## Fm-3m Al(111) on Fm-3m Ni(111)
r2SCAN+rVV10 results
ideal work of separation: 4.01 J/m²
shortest film–substrate distance: 2.24 angstrom
contact potential difference Φ(Al) − Φ(Ni): -0.855 eV

## SnF$_{4}$(001) with a MoB(001) overlayer
r2SCAN+rVV10 results
remark: this method failed a lab check: work of separation
ideal work of separation: 0.816 J/m²

## Fe(100) with an Ag(100) overlayer
r2SCAN+rVV10 results
ideal work of separation: 3.09 J/m²
shortest film–substrate distance: 2.75 angstrom
contact potential difference Φ(Ag) − Φ(Fe): 0.483 eV

## RbNdO$_{2}$(0001) with a RbLaO$_{2}$(0001) overlayer, fit 2
r2SCAN+rVV10 results
ideal work of separation: 1.44 J/m²
shortest film–substrate distance: 2.93 angstrom
interfacial dipole shift: -0.0967 eV

## MgF$_{2}$(110) with a TiW(100) [bcc (100)] overlayer, fit 4
r2SCAN+rVV10 results
remark: this method failed a lab check: work of separation
ideal work of separation: 0.927 J/m²

## PbZrO$_{3}$(001) with a KZnF$_{3}$(100) overlayer
r2SCAN+rVV10 results
ideal work of separation: 1.72 J/m²
shortest film–substrate distance: 1.96 angstrom
interfacial dipole shift: 0.868 eV

## P41212 SiO2(001) on Pnma SrGd2O4(001), fit 2
r2SCAN+rVV10 results
ideal work of separation: 2.50 J/m²
shortest film–substrate distance: 1.62 angstrom
interfacial dipole shift: 3.08 eV

## MoO$_{3}$(100) with an YGe$_{3}$(021) overlayer
r2SCAN+rVV10 results
remark: this method failed a lab check: work of separation
ideal work of separation: 0.926 J/m²

## F-43m CdS(110) on Pnma SrZrO3(001)
r2SCAN+rVV10 results
ideal work of separation: 1.17 J/m²
shortest film–substrate distance: 2.32 angstrom
interfacial dipole shift: 0.940 eV

## Fm-3m Ir(100) on Pnma TiSi(001), fit 2
r2SCAN+rVV10 results
ideal work of separation: 4.79 J/m²
shortest film–substrate distance: 2.31 angstrom
contact potential difference Φ(Ir) − Φ(TiSi): 1.76 eV

## Pnma TlAgTe(001) on I4/mmm Sr4As2O(101)
r2SCAN+rVV10 results
ideal work of separation: 1.16 J/m²
shortest film–substrate distance: 2.47 angstrom
interfacial dipole shift: 1.50 eV

## Re(0001) on HfC(110) (rock salt structure)
r2SCAN+rVV10 results
ideal work of separation: 4.97 J/m²
work of adhesion (limited to the metal's work of cohesion): 4.97 J/m²
θ$_{c}$: 56.5 °
interfacial distance: 1.74 angstrom